Compound  System  Theory  Remark  Result
regular Si–O bond in the interfacial region of Si4O5N2 on Si(001)  1.4 Å into the amorphous Si4O5N2 from interface 1, total charge 0, reaction: among the atoms of Si-O + HF, a step that breaks F-H and forms Si-F and O-H  r2SCAN+rVV10  one path at one site in one model; a more direct path may be much lower; not checked against measurements  forward barrier 1.71 eV; reverse barrier 1.23 eV
germanium dangling bond with three oxygen neighbors close to the interface of nitrided GeO2 with Ge(001)  5.1 Å into the amorphous GeO2 from interface 1, total charge 0, reaction: Ge• + HCl → Ge-Cl + H  r2SCAN+rVV10  one path at one site in one model; the released atom ends up bonded, not free; not checked against measurements  forward barrier 0.86 eV; reverse barrier 1.08 eV; reaction energy (final less initial state) -0.22 eV